With the study of doping limits (r²SCAN, against HSE06's band edges), we obtain for MgBe2S3 (Cc) a n-type doping limit below the conduction-band bottom of 0.22 eV and a p-type doping limit above the valence-band top of 0.07 eV.

Calculations on a neutral Se vacancy in Sr2ThAs2Se (P-3m1) with r²SCAN yield a change of the net moment by a vacancy of 1.02 μB.

Calculations on Fr2Au (P-3m1) with r²SCAN+rVV10 yield a volume of 63.8 Å³ per atom.

Calculations on trigonal Mn₂HfO₆ (No. 162) with r²SCAN yield a volume of 10.2 Å³ per atom.

With r²SCAN, we obtain for the (110) surface plane of cubic Ir₂FeGa (No. 225) a work function of 5.02 eV.

Calculations on hexagonal WSi₂N₄ (No. 187) with r²SCANh yield a volume of 10.5 Å³ per atom.

With HSE, we obtain for monoclinic NaTaW₃O₁₂ (No. 15) a formation energy of -2.29 eV per atom.

With HSE, we obtain for Tl23Hg(P2O7)6 (P3) a theoretical band gap of 1.38 eV.